First-principles data

compound, space group, case, functional, vertical position with respect to the bulk-terminated step edge (positive upward) [Å], lateral position relative to the bulk-terminated step edge (lower-terrace side positive) [Å], minimum F-Cu distance [Å]
Cu, Fm-3m, "adsorbed atomic F on the (111) surface, surface: unreconstructed (557), step type: A, terrace width: 12.4 Å, step length per F: 7.6 Å, site: fcc hollow at step, coordination: 1 Cu (terrace) + 2 Cu (step foot)", PBEsol, -0.53, 2.34, 2.05